First-principles data

r2SCAN+rVV10 gives amorphous C85Si15 at 2.808 g/cm³ (remark: a learned potential made the glass) a harmonic specific heat at 500 K of 1.15 J/(g K) and a harmonic specific heat at 600 K of 1.28 J/(g K). r2SCAN+rVV10 gives melt-quenched amorphous germanium-tellurium-selenium (45 at.% Ge, 50 at.% Te and 5 at.% Se) (remark: a learned potential made the glass; this method failed its lab check; its conductivities tend to be low) a κ_AF(300 K) of 0.174 W/m-K and a thermal diffusivity coefficient at 300 K of 0.131 mm²/s.